DFT results

Crystal, Space group, Method, Result
Fe17Er2H, "R-3m, No. 166", r²SCAN, volume per atom 13.0 Å3/atom
VAlO4, "I-4, No. 82", r²SCAN, formation energy -2.82 eV atom⁻¹